Computed values

formula & symmetry & functional & bulk modulus [GPa] \\
\hline
Ag$_4$GaAl$_8$ & Pm & DFT (r2SCAN) & 82 \\